Simulation summary

Y2TaIr3 (space group P63/mmc) by r2SCAN -> Fermi-level DOS including spin-orbit effects 0.66 per eV per atom, cohesive energy E_c including the spin-orbit interaction 6.72 eV atom⁻¹
kappa-carbide Co3AlC by r2SCAN -> ε′(633 nm) 0.84, imaginary permittivity ε″ at 633 nm 24
tetragonal ScGa2Sn (space group P4/mmm, tetragonal) by r2SCAN -> ρλ along the worst axis 9.77 ×10⁻¹⁶ Ω m²
orthorhombic Y9C4OI8 (space group Pmmn, orthorhombic) by r²SCAN+rVV10 -> plasma energy 1.24 eV, rms electron group velocity at E_F 2.55 ×10⁵ m/s, product of resistivity and mean free path 92.2 ×10⁻¹⁶ Ω m², smallest intraband plasma frequency 0.17 eV, largest principal plasma frequency 1.95 eV, resistivity–mean free path product along the best axis 41.7 ×10⁻¹⁶ Ω m²
hexagonal Ca2RhAl3 (space group P6_3/mmc, hexagonal) by r2SCAN -> interband imaginary permittivity ε″ at 3 eV 9.0, interband imaginary permittivity ε″ at 5 eV 5.4
Tl3Tb2BiSe6 (space group C2/m) by r²SCAN+rVV10 -> volume 29 Å³/atom
monoclinic K2Ag(CO3)2 (space group C2/m, monoclinic) by HSE06 -> maximum magnitude of the atomic-sphere moment μ(Ag) 0.44 μB
orthorhombic Sc3RuB7 (space group Cmcm, orthorhombic) by r2SCAN -> absorptive part ε_2 of the interband dielectric function averaged from 800 to 2500 nm 24
La2RhPd3Sn4 (space group P-4m2) by r2SCAN -> ρ 8.66 g/cm^3
Cr5NiIr6 (space group Immm) by r2SCAN -> EFG tensor eigenvalue V_zz for Ni -0.91 ×10²¹ V/m², Ni-site field-gradient asymmetry parameter 0.33, modulus of the nickel nuclear quadrupole coupling e²Qq/h 3.55 MHz, highest nuclear quadrupole resonance frequency of nickel 1.81 MHz
orthorhombic rubidium hexafluorouranate(IV) (Rb2UF6) (space group Cmcm, orthorhombic) by r²SCAN+U -> U local moment 1.67 μB
tetragonal Rb2BaFeO4 (space group I-4, tetragonal) by HSE06 -> maximum magnitude of the atomic-sphere moment μ(Fe) 3.04 μB, maximum magnitude of the atomic-sphere moment μ(O) 0.12 μB